ordered Hf<sub>0.75</sub>Ti<sub>0.25</sub>O<sub>2</sub> in I-42m was studied in HSE06 hybrid DFT, where its calculated band gap equals 5.1 eV.